{"compound": "Li2PdSn", "space_group": "F-43m", "method": "r²SCAN+rVV10, from the optical spectrum", "Drude plasma frequency [eV]": 7.39}